Calculated properties

O vacancy with added H near the interface of SiO2 on relaxed Si0.25Ge0.75(001), 0.0 Å into the a-SiO2 from interface 1
functional: r2SCAN
remark: one site in one model; not checked against measurements
E_B for H relative to H_i 8.6 Å into Si0.25Ge0.75 (E_F at Si0.25Ge0.75 VBM, E_B > 0 bound): 0.45 eV
E_bind(H) w.r.t. H_i 8.6 Å into Si0.25Ge0.75, positive if bound, E_F = E_midgap of Si0.25Ge0.75: 0.59 eV
H binding energy, interstitial reference 8.6 Å into the Si0.25Ge0.75 (positive = bound), n-type limit with E_F at the Si0.25Ge0.75 CBM: 0.59 eV